| crystal | symmetry | case | functional | remark | result |
|---|---|---|---|---|---|
| BeCd3Se2Te2 | Pmm2 | - | r2SCAN | - | hole effective mass m_h* harmonically averaged over directions 0.255 m0; 50th-percentile optical transition energy 5.109 eV |
| cubic tin disulfide | Fd3̄m, #227 | at 1 GPa | GLLB-SC | - | hole effective mass m_h* harmonically averaged over directions 0.888 m0 |
| monoclinic C₆H₄ClNO | P2₁, #4 | under biaxial strain of -2% in the (100) plane | mTASK | doubtful | hole effective mass m_h* harmonically averaged over directions 3.494 m0 |
| tetragonal PbMgP₂ | I4̄2d, #122 | +1.6% strain applied along the [001] axis | GLLB-SC | - | hole effective mass m_h* harmonically averaged over directions 0.263 m0 |
| monoclinic PbGe₃O₈ | C2/m, #12 | +1.6% axial strain along [010] at fixed cross-section | SCAN | - | hole effective mass m_h* harmonically averaged over directions 1.462 m0 |
| trigonal Zn₅CdSSe₅ | P3m1, #156 | - | r2SCAN | - | hole effective mass m_h* harmonically averaged over directions 0.356 m0 |
| tetragonal CsHI₂ | I4/mcm, #140 | -1.5% axial strain along [100] at fixed cross-section | r2SCAN | - | hole effective mass m_h* harmonically averaged over directions 1.089 m0; ΔE vs. the undeformed cell 0.488 meV atom⁻¹; σ_uniaxial (tensile > 0) -0.255 GPa |
| monoclinic Bi₃SbV₄O₁₆ | P2, #3 | under biaxial strain of +1.6% in the (100) plane | vdW-DF-C09 | doubtful | hole effective mass m_h* harmonically averaged over directions 1.386 m0 |
| monoclinic Zn₂CdMg₃S₆ | Cm, #8 | - | r2SCAN | - | hole effective mass m_h* harmonically averaged over directions 0.713 m0 |
| trigonal BScN₂ | P3̄m1, #164 | - | rev-vdW-DF2 | doubtful: the gap is so narrow that the bands may be inverted | hole effective mass m_h* harmonically averaged over directions 0.490 m0 |
| orthorhombic zinc silicon nitride | - | under +3% shear between [001] and [100] | PBEsol | - | hole effective mass m_h* harmonically averaged over directions 1.222 m0; ΔE vs. the undeformed cell 2.735 meV atom⁻¹; stress in shear 2.837 GPa |
| SnO | Pmn21 | -1.5% biaxial strain in the (100) plane | TASK | - | hole effective mass m_h* harmonically averaged over directions 0.741 m0 |
| monoclinic C₂H₁₀BN | P2₁/c, #14 | at 3 GPa | PBEsol+D3(BJ) | doubtful | hole effective mass m_h* harmonically averaged over directions 2.720 m0 |
| orthorhombic ordered ZnS₀.₅Se₀.₂₅Te₀.₂₅ | Aem2, #39 | - | r2SCAN | doubtful | hole effective mass m_h* harmonically averaged over directions 0.458 m0 |
| monoclinic B₆As₅Sb | Pm, #6 | under biaxial strain of -2% in the (100) plane | TASK | - | hole effective mass m_h* harmonically averaged over directions 0.198 m0 |
| Pb2Zr3O8 | C2/m | - | PBEsol | - | hole effective mass m_h* harmonically averaged over directions 0.786 m0 |
| monoclinic ordered MgS₀.₄Se₀.₂Te₀.₄ | Cm, #8 | - | r2SCAN | - | hole effective mass m_h* harmonically averaged over directions 0.617 m0 |
| monoclinic Cd₂Ge₃O₈ | C2/m, #12 | +2.4% strain applied along the [100] axis | r2SCAN | doubtful | hole effective mass m_h* harmonically averaged over directions 1.927 m0 |
| orthorhombic carbon dioxide | Pnma, #62 | at 1 GPa | r2SCAN | - | hole effective mass m_h* harmonically averaged over directions 3.758 m0 |
| hexagonal Pb₃S₂Se | P6₃/mmc, #194 | - | r2SCAN | - | hole effective mass m_h* harmonically averaged over directions 0.281 m0 |
| monoclinic B₆P₅Sb | Cm, #8 | - | GFN1-xTB (tight binding) | - | hole effective mass m_h* harmonically averaged over directions 0.233 m0 |
| monoclinic C₁₆H₁₀ZnN₄S₄ | C2, #5 | +2% biaxial strain parallel to (010), zero out-of-plane strain | r2SCAN+D3(BJ) | - | hole effective mass m_h* harmonically averaged over directions 4.383 m0; ΔE vs. the undeformed cell 0.669 meV atom⁻¹; mean in-plane stress (negative in compression) 0.443 GPa |
| C7H7ClN2S | P-1 | at 2 GPa | rVV10 | doubtful | hole effective mass m_h* harmonically averaged over directions 2.718 m0 |
| rhombohedral AlYCO | R3̄m, #166 | -2.4% axial strain along [112̄0] at fixed cross-section | MS0 | - | hole effective mass m_h* harmonically averaged over directions 0.441 m0 |
| monoclinic ordered Cd₀.₈Hg₀.₂S₀.₄Te₀.₆ | Cm, #8 | - | r2SCAN | - | hole effective mass m_h* harmonically averaged over directions 0.192 m0 |
| tetragonal lead molybdate | I4₁/amd, #141 | - | LDA | - | hole effective mass m_h* harmonically averaged over directions 0.654 m0 |
| tetragonal ordered Si₀.₅Ge₀.₅S₂ | I4̄, #82 | under biaxial strain of -2% in the (100) plane | MS1 | - | hole effective mass m_h* harmonically averaged over directions 1.216 m0 |
| rhombohedral Bi₃AsS₂Te₄ | R3m, #160 | - | r2SCAN | - | hole effective mass m_h* harmonically averaged over directions 0.496 m0 |
| monoclinic oxygen | C2/m, #12 | - | TASK | doubtful | hole effective mass m_h* harmonically averaged over directions 2.369 m0 |
| orthorhombic SnI₃Br | Pmn2₁, #31 | - | r2SCAN+D3(BJ) | doubtful | hole effective mass m_h* harmonically averaged over directions 1.283 m0 |
| rhombohedral SrSiF | R3̄m, #166 | - | MS2 | - | hole effective mass m_h* harmonically averaged over directions 1.182 m0 |
| rhombohedral ordered Sn₁.₅GeSi₀.₅N₄ | R3m, #160 | - | r2SCAN | - | hole effective mass m_h* harmonically averaged over directions 0.660 m0 |